According to the Boltzmann equation for a metal (r2SCAN, scaled by Ziman's formula, with PBEsol's spin-orbit correction), ZrTaN [P4/nmm] has a phonon-limited electrical resistivity at 77 K from the Ziman formula of 2.55 micro-ohm cm.

According to the Boltzmann equation for a metal (r2SCAN, scaled by Ziman's formula, with PBEsol's spin-orbit correction), Sr₂PtCu [P2₁/m] has a phonon-limited electrical resistivity at 77 K from the Ziman formula of 3.56 micro-ohm cm.

According to the Boltzmann equation for a metal (r2SCAN, scaled by Ziman's formula, with PBEsol's spin-orbit correction), PtAs [P-3m1] has a phonon-limited electrical resistivity at 77 K from the Ziman formula of 1.95 micro-ohm cm.

At the the Boltzmann equation for a metal (r2SCAN, scaled by Ziman's formula, with PBEsol's spin-orbit correction) level, HfZr₃N₄ [Pm3̄m] (spin-orbit: if heavy) shows a phonon-limited electrical resistivity at 77 K from the Ziman formula of 1.58 micro-ohm cm.

According to the Boltzmann equation for a metal (r2SCAN, scaled by Ziman's formula, with PBEsol's spin-orbit correction), Hf₆ON₂ [P3̄1m] has a phonon-limited electrical resistivity at 77 K from the Ziman formula of 18.91 micro-ohm cm.

According to the Boltzmann equation for a metal (r2SCAN, scaled by Ziman's formula, with PBEsol's spin-orbit correction), Hf₂ZnN [Cmcm] has a phonon-limited electrical resistivity at 77 K from the Ziman formula of 11.30 micro-ohm cm.

At the the Boltzmann equation for a metal (r2SCAN, scaled by Ziman's formula, with PBEsol's spin-orbit correction) level, W2C [Pbcn] shows a phonon-limited electrical resistivity at 77 K from the Ziman formula of 7.47 micro-ohm cm.

According to the Boltzmann equation for a metal (r2SCAN, scaled by Ziman's formula, with PBEsol's spin-orbit correction), TiTa2Mo [Immm] has a phonon-limited electrical resistivity at 77 K from the Ziman formula of 3.67 micro-ohm cm.